Computed values

compound  symmetry  system  functional  remark  result
Zn$_{2}$MgO$_{3}$  R3  at 10 GPa  DFT (PBEsol)  -  harmonic mean of the directional hole effective masses 0.735 m₀
GeSi2N4  Pm  +1.2% biaxial strain in the (001) plane  GFN1-xTB (tight binding)  -  harmonic mean of the directional hole effective masses 1.936 m₀; ΔE vs. the undeformed cell 2.816 meV/atom; mean in-plane stress σ$_{∥}$ (positive = tensile) 3.229 GPa
MgPb2TeO6  Fm-3m  -  DFT (r2SCAN)  -  harmonic mean of the directional hole effective masses 0.966 m₀
Li2TeO3  Cc  -  WC  doubtful  harmonic mean of the directional hole effective masses 2.133 m₀